First-principles data

- orthorhombic AlBP₂ (Pmn2₁), +1.6% axial strain in the [001] direction: M11 computed smallest direct gap 5.652 eV